Computed values

HSE06 predicts that C on N's site next to Si on B's site in h-BN (P63/mmc) (at the measured lattice, charge +1, spin 1/2, about Cs symmetry, nucleus: N with 3 B at 1.44 to 1.46 Å, 2.57 Å from the atom with the most spin, mean of 2 alike) has a net p spin on the atom (in its PAW sphere) of 0.016 electrons.
HSE06 gives the point defect Re_Si in beta-silicon nitride (No. 176) (charge +2, spin 1/2, about Cs symmetry, nucleus: N with 2 Si at 1.78 to 1.80 Å and 1 Re at 1.84 Å, 1.84 Å from the atom with the most spin, mean of 2 alike) a net p spin on the atom (in its PAW sphere) of -0.006 electrons.
HSE06 predicts that the Ge_Al–N_O center in alpha-alumina (charge -1, spin 1/2, about C1 symmetry, nucleus: O with 3 Al at 1.82 to 1.95 Å and 1 Ge at 2.21 Å, 2.21 Å from the atom with the most spin) (remark: this charge is never the stable one) has a net p spin on the atom (in its PAW sphere) of 0.040 electrons.
HSE06 predicts that the point defect Os_Zr in baddeleyite (zirconia) (charge +1, spin 3/2, about C1 symmetry, nucleus: O with 1 Os at 2.03 Å and 3 Zr at 2.19 to 2.35 Å, 2.03 Å from the atom with the most spin) has a net p spin on the atom (in its PAW sphere) of 0.056 electrons.
HSE06 gives the Mg_In–Mg_In center in bixbyite indium oxide (charge -1, spin 1/2, on the In site with 6 O at a mean 2.18 Å and the In site with 6 O at a mean 2.19 Å, about C1 symmetry, nucleus: O with 2 Mg at 2.10 to 2.26 Å and 1 In at 2.27 Å, with the most spin) (remark: this charge is never the stable one) a net p spin on the atom (in its PAW sphere) of 0.654 electrons.
HSE06 predicts that the Ge_Si–S_O center in alpha-quartz silica (charge +1, spin 1/2, about C1 symmetry, nucleus: O with 1 Si at 1.63 Å and 1 Ge at 1.72 Å, 3.0 Å from the atom with the most spin) has a net p spin on the atom (in its PAW sphere) of 0.020 electrons.
HSE06 predicts that Li on Zn's site next to Zn on Ga's site in InGaZnO4 (P2/m) (Ga and Zn ordered in rows, charge -1, spin 1/2, about C1 symmetry, nucleus: O with 1 Li at 1.95 Å and 2 Zn at 1.97 to 2.01 Å, with the most spin) has a net p spin on the atom (in its PAW sphere) of 0.696 electrons.
HSE06 gives the N_O–Vac_Mg center in magnesium oxide (charge -1, spin 1, about C2v symmetry, nucleus: O with 6 Mg at 2.09 to 2.15 Å, 2.97 Å from the atom with the most spin, mean of 4 alike) a net p spin on the atom (in its PAW sphere) of 0.022 electrons.